Calculated properties

(110)-oriented monoclinic intermetallic SrZnSn₂ surface (P2₁/m, #11), 9.8-Å-thick slab
functional: HSE06
theoretical energy gap: 0.0 eV

rhombohedral Zr₃Te₂Se (R32, #155)
functional: HSE06
theoretical energy gap: 0.0 eV

La2ScAg (P4mm), (110) surface, 5.0 Å film
functional: r²SCAN
theoretical energy gap: 0.0 eV

(010)-oriented orthorhombic Al₃NiRh₂Zr₂Hf surface (Amm2, #38), 6.1-Å-thick slab
functional: HSE06
theoretical energy gap: 0.0 eV

monoclinic zinc molybdate (ZnMoO₄) (P2/c, #13), (110) facet, 10.8-Å-thick slab
functional: LDA
theoretical energy gap: 2.5 eV
observed: bulk ZnMoO4 (wolframite, P2/c): band gap = 3.22 eV

BaFeTeO6 (P312), (11-20) surface, 7.6 Å film
functional: HSE06
remark: doubtful: the k-mesh, or the interpolation on it, may be too coarse
theoretical energy gap: 0.3 eV

hexagonal hafnium zirconium gallium antimonide (Hf₃Zr₃GaSb₂) (P6̄2m, #189)
functional: vdW-DF2
theoretical energy gap: 0.0 eV

rhombohedral NbAg₃Se₃Te (R3m, #160)
functional: HSE06
theoretical energy gap: 2.0 eV